DFT results

Compound, Symmetry, Case, Method, Heat of solution of Al on C's site [eV], Heat of solution of Al on C's site at saturation [eV], Change of volume by one atom of Al on C's site [Å³]
monoclinic VTi5C4, "C2/m, monoclinic", isolated Al impurity, r2SCAN, 2.18, 3.29, 8.7